According to hybrid DFT (HSE06), a N interstitial defect (N_i) in InGaZnO4 (indium gallium zinc oxide) [P2/m, no. 10] (row-ordered Ga/Zn, charge state +1, S = 1, approximately Cs symmetry) (remark: this charge is never the stable one) has a total net spin on gallium atoms of 0.01 electrons, a total net spin on indium atoms of 0.07 electrons, a total net spin on nitrogen atoms of 1.20 electrons, a total net spin on oxygen atoms of 0.73 electrons and a total net spin on zinc atoms of 0.00 electrons.

At the PBEsol on HSE06 geometries level, a Ti interstitial defect (Ti_i) in hexagonal GaN (+2 charge state, spin-1, near-C_3v symmetry) shows a total net spin on gallium atoms of 0.26 electrons, a total net spin on nitrogen atoms of 0.44 electrons and a total net spin on titanium atoms of 1.30 electrons.